orthorhombic TiRhGa₂ in Cmcm, No. 63 by r2SCAN meta-GGA → density of states at the Fermi energy 0.48 per eV per atom
orthorhombic Ni₃Sb₂ in Ibam, No. 72 by r2SCAN meta-GGA → density of states at the Fermi energy 0.42 per eV per atom
La4PtAsS2 in P2/m by r²SCAN+rVV10 → density of states at the Fermi energy 0.64 per eV per atom
orthorhombic MgHf₅Ir₆ in Immm, No. 71 by r2SCAN meta-GGA → density of states at the Fermi energy 0.49 per eV per atom
HfZr4Co5 in P4/mmm by r2SCAN meta-GGA → density of states at the Fermi energy 0.50 per eV per atom
orthorhombic Ta₂Ni₅ in Ibam, No. 72 by r2SCAN meta-GGA → density of states at the Fermi energy 0.95 per eV per atom
monoclinic Y₆Ir₂Te₃Se in C2/m, No. 12 by r²SCAN+rVV10 → density of states at the Fermi energy 0.33 per eV per atom
orthorhombic Ca₅MgIn₆ in Immm, No. 71 by r2SCAN meta-GGA → density of states at the Fermi energy 0.33 per eV per atom
orthorhombic Ag₅GaAl₂ in Pbam, No. 55 by r2SCAN meta-GGA → density of states at the Fermi energy 0.27 per eV per atom
tetragonal SrMg₆Ag₂ in P4/mmm, No. 123 by r2SCAN meta-GGA → density of states at the Fermi energy 0.44 per eV per atom
tetragonal Nb₃Au in P4/mmm, No. 123 by r2SCAN meta-GGA → density of states at the Fermi energy 0.83 per eV per atom
cubic TiRhIrCu in F-43m, No. 216 by r2SCAN meta-GGA → density of states at the Fermi energy 0.83 per eV per atom
Y4AuS3 in Cmmm by r2SCAN meta-GGA → density of states at the Fermi energy 0.58 per eV per atom
Ce5NiPb3 in P63/mcm by r2SCAN meta-GGA → density of states at the Fermi energy 0.74 per eV per atom
rhombohedral Pt₄Au in R-3m, No. 166 by r2SCAN meta-GGA → density of states at the Fermi energy 1.47 per eV per atom
orthorhombic Ag₄Au₃Sn in Immm, No. 71 by r2SCAN meta-GGA → density of states at the Fermi energy 0.30 per eV per atom
Ca2ScIrO6 in P21/c by r2SCAN meta-GGA → density of states at the Fermi energy 0.32 per eV per atom
tetragonal Ca₂Pt₄CuAs₃ in P-4m2, No. 115 by r2SCAN meta-GGA → density of states at the Fermi energy 0.43 per eV per atom
monoclinic Ca₂CuAu in P2₁/m, No. 11 by r2SCAN meta-GGA → density of states at the Fermi energy 0.55 per eV per atom
tetragonal SrLa₄Mg₅ in P4/mmm, No. 123 by r2SCAN meta-GGA → density of states at the Fermi energy 0.84 per eV per atom
W2RhIr2B5 in Imm2 by r2SCAN meta-GGA → density of states at the Fermi energy 0.29 per eV per atom
hexagonal Mg₃Ir₂CuIn₃ in P-62m, No. 189 by r2SCAN meta-GGA → density of states at the Fermi energy 0.37 per eV per atom
Rh7Zn in Fm-3m by r2SCAN meta-GGA → density of states at the Fermi energy 1.02 per eV per atom
trigonal La₂PdPt₃Al₂ in P3m1, No. 156 by r2SCAN meta-GGA → density of states at the Fermi energy 0.46 per eV per atom